Formula & Space group & Method & Remark & Result \\
\hline
Pt2CuIn & P4/mmm & r²SCAN & metallic, and in good metals electrons carry most of the heat & electronic thermal conductivity from the Wiedemann–Franz law at 300 K 100 W/(m K); Pugh ratio (K/G) 2.78; P-wave velocity V$_{P}$ 4.29 km/s; S-wave velocity V$_{S}$ 2.11 km/s; mean sound speed 2.37 km/s; characteristic Debye temperature Θ 284 K; κ$_{min}$ 0.76 W/(m K) \\
Sc$_{12}$HfIn$_{3}$ & P4/mmm & r²SCAN & - & d$_{NN}$(Sc–Sc) 3.17 Å; first-neighbor distance r(Sc–In) 3.20 Å; first-neighbor distance r(Sc–Hf) 3.21 Å \\
Ba$_{2}$Rh$_{2}$Sn$_{3}$ & C2/m & r²SCAN & - & N(E$_{F}$) 0.43 per eV per atom \\
Y$_{2}$Co$_{3}$ & Cmce & r²SCAN & - & B$_{0}$ 90 GPa \\
Y$_{2}$Pd$_{2}$Ge & C2/c & r²SCAN & - & cell volume per atom 20 Å³ per atom \\
pyrite-type CuS$_{2}$ & - & r²SCAN & - & ε$_{2}$^inter(0.5 eV) 17; ε$_{2}$^inter(0.75 eV) 12; ε$_{2}$^inter(1 eV) 8.3; ε$_{2}$^inter(1.25 eV) 4.5; ε$_{2}$^inter(1.5 eV) 3.3; ε$_{2}$^inter(2 eV) 0.82 \\
C6H3B3F9K3 & P-1 & r2SCAN+rVV10 & - & energy above the convex hull 89 meV atom⁻¹; E$_{coh}$ 5.31 eV/atom; theoretical density 2.17 g cm⁻³ \\
LaRu$_{2}$B$_{2}$ & I4/mmm & r²SCAN & - & La 5d electron count per atom (filled states) 1.8; occupied La 5d band center relative to the Fermi level -2.76 eV; La 4f electron count per atom (filled states) 0.2; occupied La 4f band center relative to the Fermi level -2.06 eV; Ru 4d electron count per atom (filled states) 7.2; occupied Ru 4d band center relative to the Fermi level -2.86 eV \\
SrCuSbS$_{3}$ & P2$_{1}$/m & r²SCAN & - & Cu 3d electron count per atom (filled states) 9.8; occupied Cu 3d band centre relative to the VBM -2.00 eV; Sb 5s electron count per atom (filled states) 2.0; occupied Sb 5s band centre relative to the VBM -8.52 eV; Sb 5p electron count per atom (filled states) 2.2; S 3p electron count per atom (filled states) 5.0 \\
FrSc(SeO$_{4}$)$_{2}$ & P$\bar{3}$ & r²SCAN & - & first-neighbor distance r(Se–O) 1.62 Å; first-neighbor distance r(Sc–O) 2.09 Å; first-neighbor distance r(Fr–O) 3.25 Å \\
InCrCl$_{2}$F & P4/mmm & HSE06 & - & computed min. direct gap 2.28 eV \\
Cu2HfTe2Se & C2/m & r2SCAN shifted to the HSE06 gap & - & index of refraction for b-polarized light (589 nm) 3.66; refractive index n for 589 nm light polarised normal to (001) 3.98; n$_{a}$(589 nm) 4.16 \\
Mn2Fe5Al & I4/mmm & r²SCAN & - & reflectivity for light of wavelength 450 nm 55 %; reflectivity for light of wavelength 550 nm 64 %; reflectivity for light of wavelength 633 nm 65 %; reflectivity for light of wavelength 650 nm 65 % \\
AgTeOF3 & P42/n & r²SCAN & - & computed band gap E$_{g}$ 3.3 eV \\
Am$_{6}$HfO$_{12}$ & R$\bar{3}$ & r²SCAN & - & magnitude of the Am spin magnetic moment with spin-orbit coupling 4.92 μB; total spin magnetic moment with spin-orbit coupling 33.02 μB per formula unit \\
Hf$_{6}$ZnAl & P4/mmm & r²SCAN & - & enthalpy of formation -0.2 eV/atom \\
MoNi$_{15}$Al$_{4}$ & P4/mmm & r²SCAN & - & ⟨V$_{Bader}$⟩(Mo) 12.5 Å^3; ⟨V$_{Bader}$⟩(Ni) 12.6 Å^3; ⟨V$_{Bader}$⟩(Al) 5.1 Å^3 \\
MgIr$_{2}$Sn$_{2}$ & P$\bar{3}$m1 & r²SCAN & metallic, and in good metals electrons carry most of the heat & electronic thermal conductivity from the Wiedemann–Franz law at 300 K 52 W/(m K); Pugh ratio (K/G) 2.35; P-wave velocity V$_{P}$ 4.39 km/s; S-wave velocity V$_{S}$ 2.28 km/s; mean sound speed 2.56 km/s; characteristic Debye temperature Θ 286 K; κ$_{min}$ 0.70 W/(m K) \\
BaCu$_{2}$Si & Cmcm & r²SCAN & - & Re(ε) at 633 nm 0.74; imaginary part of the dielectric function at 633 nm 9.9 \\
MnPdTe$_{6}$ & R$\bar{3}$ & r2SCAN+rVV10 & - & ⟨V$_{Bader}$⟩(Mn) 12.1 Å^3; ⟨V$_{Bader}$⟩(Pd) 18.4 Å^3; ⟨V$_{Bader}$⟩(Te) 29.2 Å^3 \\
Rb$_{2}$NpI$_{2}$Br$_{4}$ & C2/m & r2SCAN+rVV10 & - & m$_{e}$* 20.00 m_0 \\
CsRb2CeCl6 & P21/c & r2SCAN+U & - & net spin moment 0.1 Bohr magnetons per atom \\
MnAs2Te4 & C2/m & r2SCAN+rVV10 shifted to the HSE06 gap & - & computed E$_{onset}$ − E$_{g}$ 0.33 eV; direct optical absorption onset E$_{onset}$ at 10 μm⁻¹ 1.38 eV; α$_{direct}$ at λ = 589 nm 59 per μm; limiting efficiency of a 0.5-micrometre-thick solar cell based on the direct absorption spectrum 21.4 % \\
Y$_{2}$Cu$_{2}$In & P4/mbm & r²SCAN & - & ⟨V$_{Bader}$⟩(Y) 16.3 Å^3; ⟨V$_{Bader}$⟩(Cu) 21.6 Å^3; ⟨V$_{Bader}$⟩(In) 29.6 Å^3 \\